Relaxed structures from a DFT study of Se on As's site at the As core of the Lomer edge dislocation in GaAs (F-43m)

They can include metastable forms and reference structures, such as a clean host or a free molecule. Learned potentials proposed many of the starting structures, and made any amorphous part.

The defect in the dipole's cell (As279Ga280Se, charge +1), relaxed in r2SCAN:
560
Lattice="19.9079 -20.1493 -2.0116 19.9108 20.1493 1.9971 0 0 16.0337" pbc="T T T"
Ga 19.957 -18.006 -0.01
As 22.046 -16.567 -0.009
As 18.079 -16.512 -0.01
Ga 20.438 -12.251 -0.008
Ga 24.43 -12.286 -0.01
Ga 16.544 -12.14 -0.008
Ga 12.628 -11.974 -0.008
As 26.51 -10.886 -0.01
As 18.531 -10.756 -0.007
As 22.451 -10.815 -0.009
As 10.613 -10.672 -0.004
As 14.636 -10.679 -0.006
Ga 8.634 -6.674 -0.003
Ga 12.597 -6.673 -0.006
Ga 16.495 -6.565 -0.006
Ga 20.364 -6.477 -0.008
Ga 24.371 -6.474 -0.011
Ga 28.465 -6.381 -0.01
Ga 32.585 -6.379 -0.01
As 10.615 -5.361 -0.004
As 6.729 -5.224 -0.003
As 14.503 -5.224 -0.005
As 18.353 -5.039 -0.007
As 22.316 -5.028 -0.008
As 26.351 -4.981 -0.013
As 34.695 -4.971 -0.01
As 30.527 -4.853 -0.011
Ga 9.4 -1.238 -0.004
Ga 11.833 -1.238 -0.004
Ga 5.558 -0.823 -0.002
Ga 15.676 -0.823 -0.007
Ga 1.549 -0.744 -0.001
Ga 19.686 -0.744 -0.009
Ga 23.718 -0.701 -0.012
Ga 37.338 -0.702 -0.017
Ga 27.798 -0.628 -0.014
Ga 33.259 -0.627 -0.017
Ga 32.26 2.721 1.914
As 19.564 -19.405 1.997
Ga 18.293 -15.097 1.996
Ga 22.259 -15.144 1.996
As 20.328 -13.675 1.996
As 24.346 -13.739 1.995
As 16.479 -13.518 1.998
Ga 18.528 -9.361 1.997
Ga 22.451 -9.37 1.995
Ga 26.497 -9.398 1.994
Ga 10.615 -9.328 2
Ga 14.625 -9.331 1.998
As 8.606 -8.016 2.001
As 12.623 -8.015 1.999
As 16.576 -7.934 1.998
As 20.468 -7.902 1.996
As 24.461 -7.933 1.994
As 28.51 -7.878 1.993
Ga 10.616 -4.029 2
Ga 6.848 -3.864 2.001
Ga 14.386 -3.864 1.999
Ga 18.156 -3.627 1.997
Ga 22.124 -3.598 1.997
Ga 26.207 -3.534 1.991
Ga 34.842 -3.518 1.996
Ga 30.515 -3.369 1.997
As 8.793 -2.511 2
As 12.44 -2.513 2
As 5.124 -2.214 2.003
As 16.109 -2.214 1.997
As 20.046 -2.15 1.996
As 24.056 -2.119 1.994
As 37.003 -2.119 1.988
As 28.214 -2.038 1.984
As 32.834 -2.007 1.996
Ga 8.185 1.909 2.002
Ga 13.05 1.909 1.998
Ga 4.057 2.096 2.003
Ga 17.178 2.096 1.997
Ga 21.187 2.143 1.996
Ga 25.118 2.207 1.988
Ga 35.941 2.202 1.973
Ga 28.759 2.688 1.959
As 10.617 3.106 2
As 6.241 3.466 2.002
As 14.993 3.466 1.999
As 19.096 3.583 1.997
As 23.062 3.638 1.996
As 26.746 3.949 1.987
As 34.297 3.929 2
As 30.504 4.273 2.002
Ga 8.6 7.716 2.001
Ga 12.634 7.716 2
Ga 16.711 7.864 1.998
Ga 20.701 7.9 1.997
Ga 24.593 8.012 1.994
Ga 28.509 8.175 1.992
As 10.617 9.242 2
As 14.631 9.265 1.999
As 18.688 9.337 1.998
As 22.608 9.397 1.996
As 26.502 9.472 1.995
Ga 24.647 13.585 1.995
Ga 16.768 13.682 2.001
Ga 20.778 13.673 1.997
As 18.827 15.122 1.997
As 22.789 15.111 1.996
Ga 19.957 -18.006 4.004
As 22.046 -16.567 4
As 18.08 -16.513 4.002
Ga 20.439 -12.251 4.001
Ga 24.43 -12.286 3.999
Ga 16.544 -12.14 4.003
Ga 12.628 -11.974 4.007
As 26.51 -10.886 3.998
As 18.531 -10.756 4.002
As 22.451 -10.815 3.999
As 10.614 -10.672 4.005
As 14.637 -10.679 4.002
Ga 8.634 -6.674 4.006
Ga 12.597 -6.673 4.003
Ga 16.495 -6.565 4.003
Ga 20.363 -6.478 4
Ga 24.371 -6.475 3.999
Ga 28.463 -6.386 3.998
Ga 32.587 -6.383 3.997
As 10.615 -5.361 4.004
As 6.729 -5.224 4.005
As 14.503 -5.224 4.003
As 18.353 -5.039 4.001
As 22.315 -5.03 4
As 26.351 -4.982 3.998
As 34.698 -4.975 3.996
As 30.525 -4.86 3.997
Ga 9.4 -1.238 4.004
Ga 11.835 -1.239 4.005
Ga 5.559 -0.824 4.007
Ga 15.678 -0.824 4.002
Ga 1.552 -0.747 4.008
Ga 19.69 -0.748 4.001
Ga 23.725 -0.706 3.999
Ga 27.791 -0.678 3.998
Ga 37.354 -0.714 3.995
Ga 33.359 -0.645 3.996
As 7.752 0.529 4.006
As 13.483 0.529 4.003
As 3.681 0.693 4.008
As 17.557 0.693 4.001
As 21.589 0.744 4.001
As 25.631 0.83 4.001
As 35.469 0.828 3.994
Se 31.736 1.335 3.996
As 29.133 1.37 3.998
Ga 10.617 4.632 4.005
Ga 6.403 4.908 4.006
Ga 14.831 4.908 4.003
Ga 18.883 5.006 4.002
Ga 22.847 5.055 4.001
Ga 26.672 5.314 3.999
Ga 34.371 5.319 3.996
Ga 30.523 5.59 3.997
As 8.581 6.212 4.005
As 12.652 6.212 4.004
As 16.795 6.411 4.003
As 20.811 6.476 4.001
As 24.658 6.635 3.999
As 28.511 6.84 3.998
As 32.533 6.841 3.996
Ga 10.617 10.744 4.005
Ga 14.644 10.753 4.004
Ga 18.69 10.782 4.003
Ga 22.612 10.79 4
Ga 26.515 10.818 3.999
As 16.679 12.22 4.003
As 20.672 12.25 4.001
As 24.564 12.217 3.999
As 12.631 12.273 4.004
Ga 19.024 16.549 4.002
Ga 22.989 16.522 4.001
As 21.1 18.001 4
As 19.561 -19.406 6.007
Ga 18.295 -15.096 6.008
Ga 22.259 -15.143 6.005
As 20.329 -13.675 6.005
As 24.346 -13.739 6.003
As 16.476 -13.523 6.005
Ga 18.528 -9.362 6.006
Ga 22.451 -9.37 6.004
Ga 26.497 -9.398 6.003
Ga 10.615 -9.329 6.01
Ga 14.625 -9.332 6.007
As 8.606 -8.016 6.01
As 12.623 -8.016 6.008
As 16.576 -7.935 6.007
As 20.468 -7.902 6.005
As 24.461 -7.933 6.003
As 28.51 -7.878 6.002
Ga 10.617 -4.029 6.009
Ga 6.848 -3.864 6.01
Ga 14.386 -3.864 6.008
Ga 18.157 -3.627 6.005
Ga 22.124 -3.598 6.003
Ga 26.207 -3.534 6.005
Ga 34.843 -3.518 5.997
Ga 30.515 -3.369 5.997
As 8.793 -2.511 6.008
As 12.441 -2.513 6.009
As 5.125 -2.214 6.012
As 16.11 -2.214 6.006
As 20.046 -2.15 6.006
As 24.056 -2.118 6.006
As 37.003 -2.119 6.001
As 28.214 -2.038 6.012
As 32.835 -2.007 5.996
Ga 8.185 1.909 6.011
Ga 13.05 1.909 6.007
Ga 4.058 2.096 6.013
Ga 17.178 2.096 6.005
Ga 21.187 2.143 6.006
Ga 25.119 2.207 6.013
Ga 35.941 2.202 6.015
Ga 28.76 2.689 6.038
As 10.617 3.106 6.009
As 6.241 3.466 6.011
As 14.993 3.466 6.007
As 19.097 3.583 6.006
As 23.062 3.638 6.006
As 26.747 3.949 6.01
As 34.297 3.929 5.991
As 30.504 4.273 5.992
Ga 8.6 7.716 6.009
Ga 12.634 7.716 6.008
Ga 16.711 7.864 6.007
Ga 20.702 7.9 6.006
Ga 24.594 8.012 6.006
Ga 28.509 8.175 6.004
As 10.617 9.242 6.009
As 14.631 9.264 6.008
As 18.688 9.336 6.007
As 22.608 9.397 6.004
As 26.502 9.472 6.004
Ga 24.647 13.585 6.004
Ga 16.771 13.678 6.008
Ga 20.779 13.672 6.006
As 18.828 15.121 6.006
As 22.79 15.111 6.005
Ga 32.26 2.72 6.078
Ga 19.956 -18.004 8.011
As 22.047 -16.567 8.009
As 18.078 -16.513 8.01
Ga 20.439 -12.251 8.009
Ga 24.431 -12.286 8.008
Ga 16.542 -12.143 8.011
Ga 12.628 -11.98 8.011
As 26.51 -10.886 8.007
As 18.529 -10.758 8.009
As 22.452 -10.815 8.008
As 10.615 -10.674 8.013
As 14.635 -10.682 8.01
Ga 8.634 -6.674 8.014
Ga 12.598 -6.673 8.012
Ga 16.495 -6.566 8.011
Ga 20.364 -6.477 8.008
Ga 24.371 -6.474 8.008
Ga 28.465 -6.381 8.005
Ga 32.585 -6.38 8.004
As 10.615 -5.361 8.013
As 6.729 -5.224 8.014
As 14.503 -5.224 8.012
As 18.353 -5.039 8.01
As 22.316 -5.029 8.008
As 26.351 -4.981 8.01
As 34.695 -4.971 8.003
As 30.527 -4.853 8.006
Ga 9.4 -1.238 8.013
Ga 11.834 -1.238 8.013
Ga 5.558 -0.823 8.016
Ga 15.676 -0.823 8.011
Ga 1.549 -0.744 8.018
Ga 19.686 -0.744 8.011
Ga 23.718 -0.701 8.011
Ga 37.338 -0.702 8.007
Ga 27.798 -0.628 8.01
Ga 33.26 -0.627 8.009
As 7.752 0.529 8.015
As 13.482 0.529 8.011
As 3.681 0.694 8.017
As 17.553 0.694 8.01
As 21.581 0.744 8.01
As 25.614 0.816 8.012
As 35.44 0.815 8.01
As 29.271 1.332 8.015
As 31.759 1.318 8.013
Ga 10.617 4.632 8.013
Ga 6.403 4.909 8.015
Ga 14.831 4.908 8.011
Ga 18.882 5.007 8.01
Ga 22.846 5.055 8.012
Ga 26.67 5.317 8.019
Ga 34.372 5.305 8.008
Ga 30.522 5.576 8.01
As 8.582 6.212 8.014
As 12.652 6.212 8.012
As 16.794 6.411 8.011
As 20.81 6.477 8.01
As 24.657 6.636 8.011
As 28.514 6.837 8.006
As 32.533 6.832 8.002
Ga 10.617 10.744 8.013
Ga 14.644 10.753 8.012
Ga 18.69 10.782 8.011
Ga 22.612 10.79 8.009
Ga 26.516 10.817 8.009
As 16.679 12.22 8.012
As 20.672 12.25 8.01
As 24.565 12.216 8.008
As 12.631 12.273 8.013
Ga 19.024 16.549 8.011
Ga 22.989 16.522 8.01
As 21.1 18 8.01
As 19.559 -19.406 10.014
Ga 18.294 -15.095 10.013
Ga 22.26 -15.143 10.013
As 20.33 -13.674 10.013
As 24.347 -13.738 10.012
As 16.476 -13.522 10.015
Ga 18.527 -9.363 10.014
Ga 22.451 -9.369 10.012
Ga 26.498 -9.396 10.011
Ga 10.616 -9.33 10.017
Ga 14.624 -9.335 10.015
As 8.607 -8.017 10.018
As 12.624 -8.016 10.016
As 16.575 -7.936 10.015
As 20.468 -7.902 10.013
As 24.461 -7.932 10.012
As 28.511 -7.876 10.01
Ga 10.616 -4.029 10.017
Ga 6.848 -3.864 10.018
Ga 14.386 -3.864 10.016
Ga 18.157 -3.626 10.014
Ga 22.124 -3.599 10.013
Ga 26.212 -3.524 10.012
Ga 34.838 -3.521 10.01
Ga 30.522 -3.361 10.01
As 8.792 -2.511 10.017
As 12.44 -2.513 10.017
As 5.123 -2.214 10.02
As 16.109 -2.214 10.015
As 20.045 -2.15 10.014
As 24.053 -2.12 10.013
As 36.998 -2.119 10.009
As 28.216 -2.027 10.012
As 32.832 -2.025 10.01
Ga 8.185 1.909 10.019
Ga 13.049 1.909 10.016
Ga 4.058 2.097 10.021
Ga 17.177 2.097 10.014
Ga 21.186 2.145 10.014
Ga 25.121 2.207 10.016
Ga 35.932 2.208 10.013
Ga 28.786 2.681 10.018
Ga 32.259 2.681 10.013
As 10.616 3.107 10.017
As 6.242 3.467 10.019
As 14.992 3.467 10.016
As 19.095 3.583 10.015
As 23.063 3.637 10.015
As 26.764 3.932 10.013
As 34.283 3.928 10.008
As 30.523 4.273 10.01
Ga 8.6 7.716 10.018
Ga 12.634 7.717 10.017
Ga 16.71 7.865 10.015
Ga 20.701 7.901 10.015
Ga 24.593 8.012 10.016
Ga 28.512 8.172 10.013
As 10.617 9.242 10.017
As 14.631 9.265 10.016
As 18.688 9.337 10.015
As 22.607 9.398 10.014
As 26.504 9.47 10.012
Ga 24.647 13.585 10.012
Ga 16.768 13.682 10.014
Ga 20.778 13.673 10.014
As 18.827 15.122 10.015
As 22.79 15.111 10.014
Ga 19.956 -18.004 12.016
As 22.047 -16.567 12.017
As 18.078 -16.513 12.016
Ga 20.439 -12.251 12.017
Ga 24.431 -12.285 12.016
Ga 16.542 -12.143 12.018
Ga 12.628 -11.98 12.02
As 26.511 -10.885 12.015
As 18.53 -10.757 12.019
As 22.452 -10.815 12.016
As 10.615 -10.674 12.021
As 14.635 -10.682 12.02
Ga 8.634 -6.674 12.022
Ga 12.597 -6.673 12.02
Ga 16.495 -6.566 12.019
Ga 20.363 -6.478 12.017
Ga 24.372 -6.472 12.015
Ga 28.466 -6.379 12.014
Ga 32.584 -6.378 12.014
As 10.615 -5.361 12.021
As 6.729 -5.224 12.022
As 14.503 -5.224 12.02
As 18.352 -5.039 12.017
As 22.314 -5.03 12.017
As 26.352 -4.978 12.015
As 34.696 -4.975 12.013
As 30.525 -4.853 12.014
Ga 9.4 -1.238 12.021
Ga 11.833 -1.238 12.021
Ga 5.557 -0.823 12.024
Ga 15.676 -0.823 12.019
Ga 1.547 -0.744 12.025
Ga 19.686 -0.744 12.018
Ga 23.719 -0.7 12.016
Ga 37.333 -0.699 12.012
Ga 27.807 -0.624 12.015
Ga 33.241 -0.622 12.013
As 7.751 0.529 12.023
As 13.481 0.529 12.02
As 3.68 0.694 12.025
As 17.552 0.694 12.018
As 21.581 0.743 12.017
As 25.616 0.815 12.017
As 35.435 0.815 12.011
As 29.279 1.336 12.015
As 31.767 1.337 12.013
Ga 10.617 4.632 12.021
Ga 6.404 4.909 12.023
Ga 14.83 4.909 12.02
Ga 18.882 5.008 12.019
Ga 22.846 5.055 12.018
Ga 26.675 5.308 12.016
Ga 34.371 5.306 12.013
Ga 30.524 5.578 12.014
As 8.582 6.213 12.022
As 12.651 6.213 12.021
As 16.794 6.412 12.02
As 20.81 6.477 12.019
As 24.661 6.631 12.016
As 28.514 6.835 12.015
As 32.534 6.834 12.013
Ga 10.617 10.746 12.021
Ga 14.644 10.755 12.02
Ga 18.689 10.783 12.019
Ga 22.611 10.792 12.017
Ga 26.517 10.816 12.016
As 16.678 12.222 12.019
As 24.565 12.216 12.016
As 12.631 12.275 12.021
As 20.671 12.251 12.018
Ga 22.987 16.523 12.018
Ga 19.02 16.552 12.02
As 21.098 18.001 12.018
As 19.561 -19.406 14.02
Ga 18.294 -15.095 14.018
Ga 22.259 -15.143 14.02
As 20.329 -13.674 14.021
As 24.346 -13.739 14.02
As 16.476 -13.522 14.025
Ga 18.528 -9.361 14.022
Ga 22.451 -9.37 14.02
Ga 26.498 -9.396 14.02
Ga 10.615 -9.329 14.024
Ga 14.625 -9.332 14.023
As 8.606 -8.016 14.026
As 12.623 -8.016 14.024
As 16.576 -7.934 14.023
As 20.469 -7.901 14.022
As 24.461 -7.932 14.019
As 28.511 -7.876 14.019
Ga 10.616 -4.029 14.025
Ga 6.847 -3.864 14.026
Ga 14.386 -3.863 14.024
Ga 18.156 -3.627 14.021
Ga 22.124 -3.599 14.02
Ga 26.212 -3.524 14.018
Ga 34.838 -3.521 14.017
Ga 30.522 -3.361 14.018
As 8.792 -2.511 14.025
As 12.44 -2.513 14.026
As 5.123 -2.214 14.028
As 16.109 -2.214 14.023
As 20.045 -2.15 14.021
As 24.053 -2.12 14.02
As 36.998 -2.119 14.015
As 28.216 -2.026 14.018
As 32.832 -2.025 14.016
Ga 8.185 1.909 14.027
Ga 13.049 1.909 14.024
Ga 4.058 2.097 14.029
Ga 17.177 2.097 14.022
Ga 21.186 2.145 14.021
Ga 25.121 2.207 14.018
Ga 35.932 2.208 14.008
Ga 28.786 2.681 14.012
Ga 32.259 2.681 14.014
As 10.616 3.107 14.025
As 6.242 3.467 14.027
As 14.992 3.467 14.024
As 19.095 3.583 14.022
As 23.063 3.637 14.021
As 26.764 3.932 14.018
As 34.283 3.928 14.017
As 30.523 4.273 14.018
Ga 8.6 7.717 14.026
Ga 12.634 7.717 14.025
Ga 16.71 7.865 14.024
Ga 20.7 7.901 14.022
Ga 24.593 8.013 14.017
Ga 28.512 8.172 14.018
As 10.617 9.243 14.026
As 14.63 9.266 14.025
As 18.687 9.338 14.024
As 22.607 9.398 14.02
As 26.503 9.47 14.02
Ga 24.647 13.585 14.02
Ga 16.769 13.68 14.024
Ga 20.778 13.674 14.023
As 18.827 15.122 14.023
As 22.789 15.111 14.022
As 7.752 0.529 16.031
As 13.481 0.529 16.028
As 3.681 0.694 16.033
As 17.553 0.694 16.026
As 21.581 0.743 16.025
As 25.614 0.816 16.023
As 35.44 0.815 16.012
As 29.271 1.332 16.015
As 31.759 1.319 16.014
Ga 10.617 4.632 16.03
Ga 6.403 4.909 16.031
Ga 14.831 4.909 16.028
Ga 18.882 5.007 16.026
Ga 22.846 5.055 16.024
Ga 26.67 5.317 16.013
Ga 34.371 5.306 16.016
Ga 30.522 5.576 16.018
As 8.582 6.213 16.03
As 12.652 6.213 16.029
As 16.794 6.411 16.028
As 20.81 6.477 16.026
As 24.656 6.636 16.022
As 28.514 6.837 16.024
As 32.532 6.832 16.024
Ga 10.617 10.746 16.03
Ga 14.644 10.755 16.029
Ga 18.689 10.783 16.028
Ga 22.612 10.791 16.025
Ga 26.515 10.817 16.023
As 16.678 12.222 16.03
As 24.564 12.216 16.024
As 12.631 12.275 16.03
As 20.671 12.25 16.026
Ga 22.987 16.523 16.026
Ga 19.02 16.552 16.027
As 21.098 18.001 16.026
